DFT results

| Compound | Space group | System | Theory | Remark | Ionization energy [eV] |
|---|---|---|---|---|---|
| rhombohedral TlBiSeTe(11-20) surface | R3m | d_slab = 8.7 Å | optB88-vdW | - | 4.72 |
| W4Se7S | - | sheet | DFT-PBEsol | doubtful | 5.12 |
| rhombohedral cadmium silicon arsenide(11-20) surface | R3m | d_slab = 8.3 Å | DFT-PBE | - | 4.87 |
| trigonal ordered Ga0.75Al0.25N(11-20) surface | P3m1 | d_slab = 4.8 Å | HSE06@PBE | - | 6.37 |
| tungsten disulfide | - | two-dimensional crystal | DFT-HSE06 | - | 6.10 |
| rhombohedral ordered In0.5Ga0.5Se0.5Te0.5 | R3m | two-dimensional crystal, number of layers: 2 | DFT-PBEsol | doubtful | 5.62 |
| anatase hafnium oxide(110) surface | - | d_slab = 4.2 Å | HSE06@PBE | - | 6.62 |
| wolframite-type ScTaO4 | P2/c | (010) surface, 5.7 Å film | DFT-PBEsol | - | 7.26 |